DFT (PBEsol) gives ScPb2NbO6 (space group Pmm2) a longest O–neighbour distance in the first coordination sphere of 2.239 Å.

DFT (PBEsol) gives HfMoO5 (space group C2) (at 4 GPa) a longest O–neighbour distance in the first coordination sphere of 2.153 Å and a change in cell volume of -3.449 %.

DFT (PBE) predicts that TiO2-II (-3% isotropic strain within the (010) plane) has a longest O–neighbour distance in the first coordination sphere of 2.137 Å and an εzz (z normal to the (010) plane) of 3.311 %.

DFT (PBEsol) predicts that ZnSiO3 (space group Imm2) (+1.2% isotropic strain within the (100) plane) has a longest O–neighbour distance in the first coordination sphere of 2.036 Å and an εzz (z normal to the (100) plane) of -0.554 %.

DFT (PBEsol) predicts that orthorhombic perovskite KNbO3 (-1.5% isotropic strain within the (100) plane) has a longest O–neighbour distance in the first coordination sphere of 1.999 Å and an εzz (z normal to the (100) plane) of 0.730 %.

DFT (PBE) predicts that Mg4Zn3O7 (space group Imm2) (+3% isotropic strain within the (010) plane) has a longest O–neighbour distance in the first coordination sphere of 2.260 Å and an εzz (z normal to the (010) plane) of -2.492 %.

DFT (PBEsol) gives Bi2TiAlO6 (space group Amm2) (-1% uniaxial deformation along [010]) a longest O–neighbour distance in the first coordination sphere of 2.265 Å and an average Poisson strain of 0.276 %.

DFT (PBE) predicts that Ta2O5 (space group Cmmm) (+1% isotropic strain within the (100) plane) has a longest O–neighbour distance in the first coordination sphere of 2.249 Å and an εzz (z normal to the (100) plane) of -0.679 %.